DFT results

SiCO glass without hydrogen (carbon content 9 at.%, represented by Si$_{42}$C$_{10}$O$_{64}$), one triplet O2 molecule, site: one cell's bottleneck, ring: 6 Si, 1 C, 5 O, center to nearest atom of undisturbed glass: 1.7 Å, shortest contact: O–O 2.31 Å by r²SCAN+rVV10 (remark: the glass is a bond-switching model; the search can miss sites where the gas takes an electron or reacts) -> hop length 8.2 Å, max net atomic shift over the hop (glass atoms only) 0.0 Å, migration energy E$_m$ for that individual jump from its shallower side, computed with coarser settings 2.41 eV, E$_m$ of that single hop from its lower-energy site (coarser settings) 2.43 eV